Computed values

- tungsten titanium oxide (WTiO<sub>4</sub>) (Cmmm, No. 65), +4.5% [100] uniaxial strain: LDA density of states within about 0.2 eV of the Fermi energy 0.639 states/eV per atom
- NbS<sub>2</sub>Cl<sub>2</sub> (C2/m, No. 12), -2.4% [100] uniaxial strain: r2SCAN+D3(BJ) maximum first-shell S–neighbour separation r<sub>max</sub> 2.000 Å, average strain perpendicular to the loading direction 0.510 %